DFT results

1. Ru3RhPt (space group P3m1): PET-MAD-S 1.6 (machine-learned potential) heat of formation 0.03 eV/atom
2. LaAgCuGe2 (space group I-4m2), (100) surface, 8.5 Å film: LDA work function φ 3.85 eV
3. Sc3Ru2Pt (space group P4/mmm): PBEsol (remark: without LO-TO splitting) highest optical phonon frequency at Γ 325 cm^-1
4. KAuSeS (space group I4/m): PBEsol m_e* 0.65 m_0
5. Ta3Zr3GaBi2 (space group P-62m): r²SCAN (remark: doubtful: the cell's symmetry or starting geometry may have kept it from a lower structure) mean density of states in a window of roughly ±0.4 eV centred on E_F 0.883 states/eV per atom
6. AgCuHgSiSe4 (space group I-4), Cd replacing Hg (CdHg), 1 out of 4: r²SCAN calculated largest energy gap near the Fermi level 0.242 eV, calculated ε(lowest unoccupied) − ε(highest occupied) 0.242 eV
7. FePt2Ni6 (001) (space group C2/m), slab thickness = 21.6 Å: PBEsol magnetization M 0.81 μB per atom
8. SrAg2Bi2 (100) (space group P4/nmm), slab thickness = 9.5 Å: SG4 calculated bandgap energy 0.00 eV
9. ordered Ga0.5Al0.5P0.25Sb0.5As0.25 (space group Pmm2): HSE06 m_e* 0.15 m_0
10. CaCu2As2 (space group P-3m1), Ge substituting for As, 1 in 18: r2SCAN+D3(BJ)-ATM substitution energy 0.88 eV
11. monoclinic zirconium(IV) molybdate (space group C2/c), W replacing Mo (WMo), 1 out of 8: HSE06 (remark: doubtful: the cell isn't fully relaxed) calculated largest energy gap near the Fermi level 4.454 eV, calculated ε(lowest unoccupied) − ε(highest occupied) 4.454 eV
12. TiRu4Al3 (space group I4/mmm), Pt replacing Ru (PtRu), 1 out of 16: optB88-vdW (remark: doubtful: it includes the strain energy of another functional's geometry) substitution energy -1.27 eV
13. TiV2Sn (space group P42/mmc): r²SCAN length of lattice vector a 5.082 Å, cell length c 4.922 Å
14. In2GaAl2N5 (space group F222): r²SCAN volume per atom 12.5 Å³ per atom
15. Y2InP (space group R-3m), neutral Y-on-In antisite, 28-atom cell, from the pure elements: r²SCAN defect formation enthalpy ΔH_f 1.89 eV
16. AlB2-type NbB2 (space group P6/mmm), Ga substituting for Nb, 12.5% Ga: HSE06 mean density of states in a window of roughly ±0.4 eV centred on E_F 0.304 states/eV per atom